{"compound": "Pb₆S₅Se", "space_group": "C2/m", "method": "DFT (r2SCAN)", "lattice constant a [Å]": 7.358, "lattice constant b [Å]": 12.75, "lattice constant c [Å]": 7.361, "density [g/cm³]": 7.563, "mean distance to the nearest neighbour [Å]": 2.980, "β of the conventional cell [°]": 109.5}
{"compound": "B3 beryllium sulfide", "system": "+2% uniaxial strain along [110]", "method": "hybrid DFT (HSE06)", "calculated band gap [eV]": 4.0, "observed": "unstrained BeS (F-43m): band gap = 5.5 eV"}
{"compound": "AsS₂Sc₃", "space_group": "C2/m", "method": "DFT (r2SCAN)", "lattice constant a [Å]": 6.498, "lattice constant b [Å]": 3.753, "lattice constant c [Å]": 9.162, "density [g/cm³]": 4.071, "mean distance to the nearest neighbour [Å]": 2.642, "mean distance from As to its 6 nearest neighbours [Å]": 2.677}
{"compound": "Cd2MgS2Se", "space_group": "Imm2", "method": "PET-OMAD-S (machine-learned potential)", "energy of formation [eV/atom]": -0.8}